Computed values

Q: What does HSE06 give for a Ti-on-Si substitution (Ti_{Si}) in β-Si3N4 (charge -2, spin 1, about Cs symmetry, nucleus: Si with 4 N at 1.64 to 1.74 Å, 3.17 Å from the atom with the most spin)?
A: The net spin on the atom (in its Voronoi cell) is 0.009 electrons, the net s spin on the atom (in its PAW sphere) is 0.002 electrons, the net p spin on the atom (in its PAW sphere) is 0.004 electrons and the net d spin on the atom (in its PAW sphere) is 0.002 electrons.

Task: estimate the DD-PBE0 on HSE06 geometries result for a Sn-on-Hf substitution (Sn_{Hf}) in m-HfO2 (charge -1, spin 1/2, about C1 symmetry, nucleus: Hf with 7 O at 2.06 to 2.23 Å, 4.0 Å from the atom with the most spin, mean of 2 alike) (remark: this charge is never the stable one).
Answer: net spin on the atom (in its Voronoi cell) 0.010 electrons

Q: What does DD-PBE0 on HSE06 geometries give for a vacancy of Si next to interstitial F in 4H-SiC (P63mc) (4H polytype, charge -1, spin 1, on the hexagonal site of Si, about Cs symmetry, nucleus: Si with 4 C at 1.82 to 1.90 Å, 1.82 Å from the atom with the most spin, mean of 4 alike)?
A: The net spin on the atom (in its Voronoi cell) is 0.007 electrons.

Task: estimate the HSE06 result for a Cr-on-Si substitution (Cr_{Si}) in α-quartz SiO2 (P3221) (charge 0, spin 1, about C2 symmetry, nucleus: Si with 4 O at 1.61 to 1.62 Å, 3.13 Å from the atom with the most spin, mean of 2 alike, the higher in isotropic coupling's size of 2 such).
Answer: net spin on the atom (in its Voronoi cell) 0.005 electrons, net s spin on the atom (in its PAW sphere) 0.001 electrons, net p spin on the atom (in its PAW sphere) 0.002 electrons and net d spin on the atom (in its PAW sphere) 0.001 electrons

Task: estimate the DD-PBE0 on HSE06 geometries result for the N-As pair (N_{i}–As_{Si}) in Si (charge +1, spin 1/2, about C1 symmetry, nucleus: Si with 4 Si at 2.37 to 2.46 Å, 3.3 Å from the atom with the most spin) (remark: this charge is never the stable one).
Answer: net spin on the atom (in its Voronoi cell) 0.058 electrons

Q: What does PBEsol on HSE06 geometries give for the vacancy-vacancy pair (V_{Si}–V_{Ge}) in zinc-blende Si0.5Ge0.5 (an ordered alloy, charge -3, spin 1/2, about C1 symmetry, nucleus: Si with 4 Ge at 2.41 to 2.45 Å, 5.57 Å from the atom with the most spin) (remark: sensitive to the k-mesh)?
A: The net spin on the atom (in its Voronoi cell) is 0.016 electrons.

Task: estimate the HSE06 result for a missing Ge atom (V_{Ge}) in rutile GeO2 (P42/mnm) (charge 0, spin 1, about Cs symmetry, nucleus: Ge with 6 O at 1.78 to 2.13 Å, 2.83 Å from the atom with the most spin) (remark: a lower, rearranged state exists; the state is in doubt; the ground state is unsure).
Answer: net spin on the atom (in its Voronoi cell) 0.011 electrons, net p spin on the atom (in its PAW sphere) 0.004 electrons and net d spin on the atom (in its PAW sphere) 0.005 electrons